Simulation summary

ωB97X-D3(BJ) predicts that gaseous MoO2(Me-amd)2⁺ (doublet, cation of: bis(N,N'-dimethylacetamidinato)dioxomolybdenum) has a zero-point energy of 7.391 eV.
ωB97X-D3(BJ) predicts that gaseous IrF3(OH) (name: trifluoro(hydroxo)iridium) has a zero-point energy of 0.563 eV, an ω_min (harmonic) of 141 cm^-1 and a highest harmonic frequency ω_max of 3819 cm^-1.